| crystal | symmetry | case | theory | remark | result |
|---|---|---|---|---|---|
| SbSeBr | Cmc21 | - | r2SCAN+D3(BJ)-ATM | - | volume 30 Å³/atom |
| Sn₂VS₅Se | P3m1 | - | DFT (LDA) | - | magnetization M 0.1 μ_B/atom |
| ScYB₄ | Immm | - | vdW-DF-cx | doubtful: it includes the strain energy of another functional's geometry | formation enthalpy -0.8 eV per atom |
| Ga₂IrRuLu | I4̄m2 | in the LaRuIrGa₂ lattice | DFT-PBEsol | - | computed E_g 0.0 eV |
| Al₂CuSi | P6₃/mmc | - | rMS-RPBEl | - | formation enthalpy 0.2 eV per atom |
| NbCo | P4/mmm | - | DFT-r2SCAN | - | volume 14 Å³/atom |
| scheelite-type VLuO₄ | I4₁/a | - | DFT-PBEsol | - | lowest Γ-point phonon frequency excluding acoustic modes (imaginary reported as negative) 111.2 cm^-1; average high-frequency dielectric constant 5.338; orientationally averaged refractive index in the long-wavelength limit 2.310; birefringence (n_e − n_o) -0.123 |
| La2Ir2Ag | Immm | - | TM | - | electronic density of states near the Fermi level (within about 0.2 eV) 0.668 states/eV per atom |
| Co₂LaB₂ | I4/mmm | at p = 6 GPa | DFT-HSE06 | - | volume 13 Å³/atom |
| CuAuCdGeS3Te | P1 | at 1 GPa | r2SCAN+D3(BJ) | - | volume 22 Å³/atom |
| Mg₂BaSeS₂ | Immm | - | PET-OMat-S+D3(BJ) (machine-learned potential) | - | lowest Γ-point phonon frequency excluding acoustic modes (imaginary reported as negative) 57.00 cm^-1 |
| Pd₂HfMg | Fm3̄m | - | LAK | - | volume 18 Å³/atom |
| AuRb₅O₂Te | P4/mmm | in the Rb₅AgO₂Te lattice | DFT-r2SCAN | without LO-TO splitting | maximum zone-center phonon frequency (no LO-TO splitting) 574 cm^-1 |
| Na3TeO3F3 | R3 | - | HLE17 | - | computed minimum direct band gap 3.174 eV |
| PdMoNb | P4/nmm | - | optB88-vdW | doubtful: it includes the strain energy of another functional's geometry | formation enthalpy -0.2 eV per atom |
| In₄BAs₅ | I4̄ | - | DFT-PBEsol | - | elastic stiffness constant C44 44.54 GPa; Hill-averaged Poisson ratio 0.277; estimated Vickers hardness (empirical correlation) 5.158 GPa; longitudinal acoustic velocity (polycrystalline average) 4.387 km s⁻¹; transverse elastic wave velocity in the polycrystal 2.437 km s⁻¹; Debye temperature derived from elastic moduli 278.7 K |